DFT results

LuTaN2 [P63/mmc, No. 194] by PET-OMAD-S (machine-learned potential) => C44 186.3 GPa, ν_VRH 0.210, polycrystalline P-wave velocity 5.772 km s⁻¹, transverse elastic wave velocity in the polycrystal 3.498 km s⁻¹, Θ_D (elastic) 513.6 K
Ba3FeSb2O6 [P-3m1, No. 164] by DFT (r2SCAN) => mean atomic volume 17.1 Å³/atom
Cr2FePt9 [P4/mmm, No. 123] by hybrid DFT (HSE06) => density of states within about 0.4 eV of the Fermi energy 0.461 states/eV per atom, spin polarization near the Fermi level 13.91 %, highest spin moment of any atom 3.820 μ_B
Rh2AgCu3 [P4/mmm, No. 123] by DFT (r2SCAN) => transverse elastic wave velocity in the polycrystal 2.210 km s⁻¹, Θ_D (elastic) 312.7 K
Nb3Mn5Co3Zn [P3m1, No. 156], uniaxial strain ε = -0.75% along [0001] by PET-OMat-S (machine-learned potential) => mean atomic volume 12.8 Å³/atom
CoAg2Cu [P4/mmm, No. 123], fixed CoPt2Cu cell by DFT (r2SCAN) => C44 99.10 GPa, highest spin moment of any atom 1.986 μ_B
La4Pd3Rh [P-1], P1 order with 25% unlike pairs by DFT-PBEsol => E_form -0.76 eV/atom
Co3Fe3Cu2 [Cmmm] by DFT (r2SCAN) => net magnetic moment μ 1.76 μ_B/atom
LiSr2RuO6 [I4/m, No. 87] by DFT (LDA) => density of states within about 0.2 eV of the Fermi energy 0.513 states/eV per atom, highest spin moment of any atom 0.000 μ_B
Nb3Cr [P4/mmm, No. 123] by r2SCAN-L => density of states within about 0.2 eV of the Fermi energy 1.226 states/eV per atom, avg. Fermi velocity v_F 4.366 10⁵ m/s, structural energy difference relative to the C2/m form -13.12 meV per atom
2H delafossite YCuO2 by hybrid DFT (HSE06) => electron band mass 0.75 m_e
gamma-titanium aluminide, +1.5% [110]/[001] shear strain by DFT (r2SCAN) => average nearest-neighbor distance 2.812 angstrom, d_min(Ti–first shell) 2.812 angstrom, maximum first-shell bond length around titanium 2.863 angstrom
LiMgPtPb [F-43m, No. 216] by hybrid DFT (HSE06) => mean atomic volume 17.8 Å³/atom
PbMnMgF6 [P312] by PET-OMat-S (machine-learned potential) (remark: without LO-TO splitting) => highest Γ-point phonon frequency 411 cm-1
Fe3CoNi4 [P4/mmm, No. 123] by N12 => net magnetic moment μ 1.44 μ_B/atom
SnAs4Se7 [P-3m1, No. 164] by DFT (LDA) => E_form -0.17 eV/atom